Simulation summary

With r²SCAN ΔSCF on r²SCAN+rVV10 geometries, we obtain for a C atom (in C3H9Si; bonded to 3 H and Si; one of 3 alike) of reacted SiMe3Cl (split into C3H9Si (on F) and Cl (on Ga)) on fluorinated β-Ga2O3(010) slab with terminal F at 2.9 per nm² and bridging F at 8.7 per nm² (surface coverage 0.73 nm⁻²) (remark: its lab check passed, but had no case like this; the surface is metastable, as it has a lower form; other products may be lower) a core-level C 1s binding energy (from the vacuum level of the adsorbate-free surface, calibrated to one measured line) of 290.03 eV.
With HSE06 on r²SCAN geometries, we obtain for an O atom (bonded to 1 In and 2 Zn; to 1 In and 3 Zn without the defect; 2.59 Å from the defect) at an O vacancy holding two H (charge 0; as one H on metal and a hydroxyl; the missing O was bonded to 2 In and 1 Ga; nearest metals Ga at 1.9 Å, In at 2.3 Å, In at 2.5 Å, Zn at 3.2 Å and Zn at 3.8 Å) in amorphous indium gallium zinc oxide with an atomic ratio of In:Ga:Zn = 5:1:6 (remark: such values missed their lab check; a learned potential made the glass; it may ionize in a larger cell; the sign means little, as η is near 1) a quadrupole coupling C_Q of ¹⁷O of -4.17 MHz.